Calculated properties

DFT-PBEsol run on AgCdCuS3SeSn in P1, -3% biaxial strain in the (010) plane finished: lowest optical phonon at the zone centre (negative if imaginary) = 38.71 cm⁻¹
DFT (LDA) run on HgO in P3221, +2.4% uniaxial strain along [0001], other dimensions held finished: lowest optical phonon at the zone centre (negative if imaginary) = 35.43 cm⁻¹
PET-OMat-S (machine-learned potential) run on CV4 in I41/amd finished: lowest optical phonon at the zone centre (negative if imaginary) = 91.69 cm⁻¹
PET-MAD-S 1.6 (machine-learned potential) run on KGaSe2 in I-42d finished: lowest optical phonon at the zone centre (negative if imaginary) = 49.65 cm⁻¹
PET-OMAD-S (machine-learned potential) run on Si3Sn2 in Imm2 finished: lowest optical phonon at the zone centre (negative if imaginary) = 37.84 cm⁻¹
MACE-MPA-0 (machine-learned potential) run on Hg2SnTe4Zn in Pmm2 finished: lowest optical phonon at the zone centre (negative if imaginary) = 18.54 cm⁻¹
DFT (r2SCAN) run on KGaSnS4 in I-4, -0.75% biaxial strain in the (001) plane finished: lowest optical phonon at the zone centre (negative if imaginary) = 70.69 cm⁻¹, mean electronic relative permittivity = 4.408, long-wavelength refractive index (mean over directions) = 2.099, birefringence (extraordinary less ordinary index) = -0.044
DFT (r2SCAN) run on In2AlGaTe6 in P1 finished: lowest optical phonon at the zone centre (negative if imaginary) = 33.71 cm⁻¹